First-principles data

Crystal	Space group	Method	Mean atoms-in-molecules (AIM) charge on C [e]	Mean atoms-in-molecules (AIM) charge on H [e]	Mean atoms-in-molecules (AIM) charge on N [e]	Mean atoms-in-molecules (AIM) charge on Br [e]
C7H4BrN	P21/c, No. 14	r2SCAN+rVV10	0.13	0.10	-1.27	-0.05